IrO2, thin (100)-oriented layer, about 11 Å thick, with Se for the outermost O | DFT (PBEsol) | workfunction 4.99 eV
TiWAl4 (Fdd2) | DFT (PBEsol) | V/N 18.3 Å^3/atom
orthorhombic AlGaInAs3 (Imm2, orthorhombic), (100) surface, 4.1 Å film | DFT (PBEsol) | ⟨dNN⟩ 2.439 angstrom | z_max − z_min of the slab's atomic positions 2.715 angstrom | shortest interatomic contact 2.400 angstrom
rhombohedral RbCs3Br2I2 (R-3m, rhombohedral), (10-10) surface, 7.4 Å film | DFT (PBEsol) | ⟨dNN⟩ 3.472 angstrom | z_max − z_min of the slab's atomic positions 8.679 angstrom | shortest interatomic contact 3.269 angstrom
tetragonal Zr3Hf2O10 (I4/mmm, tetragonal), N substituting for O (N(O)) (site 3 of 3), 10% N | r2SCAN meta-GGA | theoretical maximum gap around the Fermi energy 2.422 eV | theoretical energy gap between occupied and unoccupied states 0.000 eV
monoclinic GaFeF5 (C2/m, monoclinic) | DFT (PBE) | largest single-site spin moment (m_max) 3.658 μ_B
tetragonal PbGeC2 (P-4m2, tetragonal), neutral C vacancy (V(C)), 32-atom cell, from the pure elements | PET-OMat-S (machine-learned potential) | formation enthalpy -0.61 eV
trigonal MoSTe (P-3m1, trigonal), Se substituting for S (Se(S)), 1 in 8 | DFT-LDA (remark: doubtful: it includes the strain energy of another functional's geometry) | substitution energy E_sub 0.48 eV
Zn3CdTe4 (Pm-3m) | DFT (PBE) (remark: doubtful: it includes the strain energy of another functional's geometry) | alloy formation enthalpy from the Fm-3m parent compounds CdTe and ZnTe 24.61 meV per atom
rhombohedral BaGeF6 (R-3m, rhombohedral), (11-20) surface, 3.7 Å film | PBE+D3 | theoretical minimum vertical band gap 5.731 eV
LiAsSe2 (C2/m), (110) surface, 16.2 Å film | DFT (PBEsol) | electron affinity 4.78 eV
cubic SeS3 (Im-3m, cubic) | rev-vdW-DF2 | V/N 18.8 Å^3/atom